First-principles data

crystal & symmetry & case & method & remark & mean electron effective mass [m_e] & experiment \\
\hline
orthorhombic Cd$_3$PbSeTe$_3$ & Pmm2 & biaxial ε$_∥$ = +0.5%, (001) plane & HSE06 & - & 0.27 & - \\
In3Al5PAs7 & Pm & - & rSCAN & - & 0.12 & - \\
monoclinic C$_6$H$_6$F$_8$O$_6$ & C2/c & at p = 1 GPa & rVV10 & - & 3.01 & - \\
orthorhombic GaNaSe$_2$ & Ibam & constrained to the AgGaSe$_2$ lattice & LDA & - & 0.33 & - \\
monoclinic C$_2$H$_{12}$B$_2$N$_2$ & P2$_1$/c & - & rVV10 & doubtful & 1.37 & - \\
Ba2YInAg2S2Se4 & C2/m & - & optB88-vdW & - & 0.18 & - \\
36H-SiC & - & biaxial ε$_∥$ = -0.75%, (0001) plane & PBEsol & - & 0.51 & unstrained SiC (alpha, wurtzite, P63mc): electron mass = 0.6 m_e (300 K) \\
orthorhombic CO$_2$ & Pnma & - & r2SCAN & - & 0.74 & - \\